Computed values

monoclinic ZrO2 (P21/c), As_O center, charge 0, spin 1/2, on the O site with 3 Zr at a mean 2.09 Å, about C1 symmetry, nucleus: Zr with 6 O at 2.07 to 2.29 Å and 1 As at 2.53 Å, 2.53 Å from the atom with the most spin by HSE06 (remark: this charge is never the stable one; the isotropic part is numerically unsure by about 3 MHz; the isotropic part lacks core polarization) -> isotropic ⁹¹Zr HFCC -52.5 MHz